Calculated properties

Q: What does r2SCAN+rVV10 give for La6RhP2S3 in C2/m?
A: The occupation n_5d per La atom is 2.0, the occupation n_4f per La atom is 0.2, the band center ε_4f − E$_{F}$ of occupied La states is -2.42 eV, the occupation n_4d per Rh atom is 8.4, the band center ε_4d − E$_{F}$ of occupied Rh states is -2.46 eV and the occupation n_3p per P atom is 3.8.

Task: estimate the DFT (r2SCAN) result for Co$_{2}$CrGe Heusler alloy.
Answer: occupation n_4p per Ge atom 3.2 and band center ε_4p − E$_{F}$ of occupied Ge states -4.63 eV

Q: What does r2SCAN+rVV10 give for C$_{15}$H$_{13}$N$_{3}$O$_{2}$S in P$\bar{1}$?
A: The occupation n_2p per N atom is 3.4, the VBM-referenced center of mass of the occupied N 2p partial DOS is -5.16 eV, the occupation n_3p per S atom is 1.6 and the VBM-referenced center of mass of the occupied S 3p partial DOS is -7.87 eV.

Q: What does DFT (r2SCAN) give for BaCaAu3 in Cmcm?
A: The occupation n_5p per Ba atom is 6.0, the band center ε_5p − E$_{F}$ of occupied Ba states is -13.96 eV, the occupation n_5d per Au atom is 9.8 and the band center ε_5d − E$_{F}$ of occupied Au states is -4.51 eV.

Task: estimate the r2SCAN+rVV10 result for CuSc$_{6}$Br$_{10}$ in P$\bar{1}$.
Answer: occupation n_3d per Cu atom 9.5, band center ε_3d − E$_{F}$ of occupied Cu states -4.21 eV, occupation n_3d per Sc atom 1.8, band center ε_3d − E$_{F}$ of occupied Sc states -2.99 eV, occupation n_4p per Br atom 5.4 and band center ε_4p − E$_{F}$ of occupied Br states -5.39 eV

Task: estimate the DFT (r2SCAN) result for Hf3Co2Au in P4/mmm.
Answer: occupation n_5d per Hf atom 3.2, band center ε_5d − E$_{F}$ of occupied Hf states -2.61 eV, occupation n_3d per Co atom 7.7, band center ε_3d − E$_{F}$ of occupied Co states -2.66 eV, occupation n_5d per Au atom 9.5 and band center ε_5d − E$_{F}$ of occupied Au states -5.54 eV

Task: estimate the r2SCAN+rVV10 result for Na₃GdBr₃Cl₃ in R3, #146.
Answer: occupation n_5d per Gd atom 1.6, occupation n_4f per Gd atom 7.1, VBM-referenced center of mass of the occupied Gd 4f partial DOS -3.58 eV, occupation n_4p per Br atom 5.6, VBM-referenced center of mass of the occupied Br 4p partial DOS -0.92 eV and occupation n_3p per Cl atom 5.6

Task: estimate the r2SCAN+U result for K2Co2PdO6 in C2/m.
Answer: occupation n_2p per O atom 5.0 and VBM-referenced center of mass of the occupied O 2p partial DOS -3.05 eV

Task: estimate the DFT (r2SCAN) result for YPdF7 in P21/c.
Answer: occupation n_4d per Y atom 0.9, VBM-referenced center of mass of the occupied Y 4d partial DOS -3.16 eV, occupation n_4d per Pd atom 7.5, VBM-referenced center of mass of the occupied Pd 4d partial DOS -3.41 eV, occupation n_2p per F atom 5.5 and VBM-referenced center of mass of the occupied F 2p partial DOS -2.53 eV

Task: estimate the r2SCAN+rVV10 result for C$_{26}$H$_{24}$N$_{2}$O$_{4}$ in P$\bar{1}$.
Answer: occupation n_2p per N atom 3.6 and VBM-referenced center of mass of the occupied N 2p partial DOS -3.85 eV

Q: What does DFT (r2SCAN) give for ZrTi$_{5}$Ga$_{3}$ in P6$_{3}$/mcm?
A: The occupation n_4d per Zr atom is 3.3, the band center ε_4d − E$_{F}$ of occupied Zr states is -1.58 eV, the occupation n_3d per Ti atom is 2.9, the band center ε_3d − E$_{F}$ of occupied Ti states is -1.39 eV, the occupation n_4s per Ga atom is 1.2 and the band center ε_4s − E$_{F}$ of occupied Ga states is -6.81 eV.

Task: estimate the r2SCAN+rVV10 result for Sc$_{4}$Bi$_{2}$AsTe in P2/m.
Answer: occupation n_5p per Te atom 4.6 and band center ε_5p − E$_{F}$ of occupied Te states -4.49 eV

Q: What does DFT (r2SCAN) give for CoSnSb in F$\bar{4}$3m?
A: The occupation n_5s per Sb atom is 1.6, the band center ε_5s − E$_{F}$ of occupied Sb states is -10.17 eV, the occupation n_5p per Sb atom is 3.3 and the band center ε_5p − E$_{F}$ of occupied Sb states is -4.40 eV.

Q: What does DFT (r2SCAN) give for Fe$_{3}$Co$_{2}$Ir$_{4}$ in C2/m?
A: The occupation n_3d per Fe atom is 6.5, the band center ε_3d − E$_{F}$ of occupied Fe states is -3.49 eV, the occupation n_3d per Co atom is 7.7, the band center ε_3d − E$_{F}$ of occupied Co states is -2.58 eV, the occupation n_5d per Ir atom is 8.0 and the band center ε_5d − E$_{F}$ of occupied Ir states is -3.48 eV.

Q: What does r2SCAN+rVV10 give for La5RuTe2 in Pbam?
A: The occupation n_5d per La atom is 2.3, the band center ε_5d − E$_{F}$ of occupied La states is -1.90 eV, the occupation n_4f per La atom is 0.2, the band center ε_4f − E$_{F}$ of occupied La states is -1.71 eV, the occupation n_4d per Ru atom is 7.2 and the band center ε_4d − E$_{F}$ of occupied Ru states is -2.31 eV.

Q: What does DFT (r2SCAN) give for Ag$_{5}$Zn$_{4}$Al in P4/mmm?
A: The occupation n_4d per Ag atom is 9.8, the band center ε_4d − E$_{F}$ of occupied Ag states is -5.63 eV, the occupation n_3d per Zn atom is 10, the band center ε_3d − E$_{F}$ of occupied Zn states is -7.90 eV, the occupation n_3p per Al atom is 2.7 and the band center ε_3p − E$_{F}$ of occupied Al states is -4.13 eV.